DFT results

With ωB97M-V/C-PCM//B3LYP-D4, we obtain for the aqueous cleavage of the Si-H bond of Si-H on the dimer of a nine-atom cage cut from Si(100) and capped with H (a cluster model of silicon) by HF (3 further explicit waters, etchant at 1 mol/L, direct path with no adduct) (remark: this method missed its lab check) a free energy of the pre-reaction complex with respect to the isolated reactants at 25 °C of 35.8 kJ/mol, an activation free energy ΔG‡ for Si–H scission with Si–F bond formation and 3 H transfers at 25 °C (referenced to infinitely separated reactants) of 130.4 kJ/mol and a relative free energy of the product complex (PC) at 25 °C, with the sum of the isolated reactants set to zero of -16.3 kJ/mol.
With rev-vdW-DF2, we obtain for the reaction iPr-amd* + O* → CH3CH(CH3)NC(CH3)NC(CH3)CH3* + OH* on Cu(111) (iPr-amd: N,N'-diisopropylacetamidinate) (remark: this method missed its lab check) a reaction barrier referenced to the separately adsorbed reactants of 0.88 eV.